{"formula": "Al3Mo2", "sg": "I4/mmm", "case": "at 6 GPa", "xc": "r²SCAN", "density of states within about 0.2 eV of the Fermi energy [states/eV per atom]": 0.480}
{"formula": "Sc5Cu4Al", "sg": "P4/mmm", "xc": "r2SCAN+SOC", "density of states within about 0.2 eV of the Fermi energy [states/eV per atom]": 0.650}
{"formula": "Ag2SeTe2", "sg": "C2/m", "case": "under biaxial strain of -3% in the (001) plane", "xc": "HSE", "density of states within about 0.2 eV of the Fermi energy [states/eV per atom]": 0.346}
{"formula": "AlInPSb", "sg": "P21/m", "xc": "TPSS", "density of states within about 0.2 eV of the Fermi energy [states/eV per atom]": 0.311}
{"formula": "AgCdNi2Sc4", "sg": "R-3m", "case": "cell parameters taken from Sc4AgNi2Zn", "xc": "HISS", "density of states within about 0.2 eV of the Fermi energy [states/eV per atom]": 0.485}
{"formula": "Cr2Ir3Ni3", "sg": "Fmmm", "xc": "r²SCAN", "density of states within about 0.2 eV of the Fermi energy [states/eV per atom]": 1.039, "DOS spin polarization near E_F [%]": 55.87, "largest single-site spin moment (m_max) [Bohr magnetons]": 2.552}
{"formula": "Ag3SnSr4", "sg": "Pmm2", "case": "under biaxial strain of +2% in the (001) plane", "xc": "TM", "density of states within about 0.2 eV of the Fermi energy [states/eV per atom]": 0.733}
{"formula": "HfNbS3Te", "sg": "P3m1", "xc": "vdW-DF-cx", "remark": "doubtful", "density of states within about 0.2 eV of the Fermi energy [states/eV per atom]": 0.552}
{"formula": "GePdTi", "sg": "P-62m", "case": "[0001] axis strained uniaxially by +1.6%", "xc": "AM05", "density of states within about 0.2 eV of the Fermi energy [states/eV per atom]": 0.581}
{"formula": "BaO4", "sg": "C2/c", "xc": "OFR2", "remark": "doubtful: the average over energy may be far from the value at the Fermi level itself, and can even change the other way", "density of states within about 0.2 eV of the Fermi energy [states/eV per atom]": 1.158}
{"formula": "FeMn3Ni3", "sg": "R3m", "case": "[0001] axis strained uniaxially by -1.6%", "xc": "v2-sregTM", "density of states within about 0.2 eV of the Fermi energy [states/eV per atom]": 1.478}
{"formula": "CoCuPd2Sn4", "sg": "P3m1", "case": "cell parameters taken from CoAu2CuSn4", "xc": "HISS", "density of states within about 0.2 eV of the Fermi energy [states/eV per atom]": 0.427}
{"formula": "KNp2Te6", "sg": "Immm", "xc": "HSE", "density of states within about 0.2 eV of the Fermi energy [states/eV per atom]": 0.315}
{"formula": "Mo8Nb", "sg": "I4/mmm", "case": "under biaxial strain of +1% in the (001) plane", "xc": "r2SCAN+SOC", "density of states within about 0.2 eV of the Fermi energy [states/eV per atom]": 0.531}
{"formula": "BaHg4Sr2", "sg": "Immm", "case": "under biaxial strain of -1.5% in the (001) plane", "xc": "HSE", "density of states within about 0.2 eV of the Fermi energy [states/eV per atom]": 0.681, "elastic strain energy [meV/atom]": 1.658, "average in-plane normal stress (+ tensile, − compressive) [GPa]": -0.498}
{"formula": "Fe7Pb", "sg": "I4/mmm", "xc": "GGA-PBEsol", "density of states within about 0.2 eV of the Fermi energy [states/eV per atom]": 0.753, "DOS spin polarization near E_F [%]": -23.16, "largest single-site spin moment (m_max) [Bohr magnetons]": 2.480}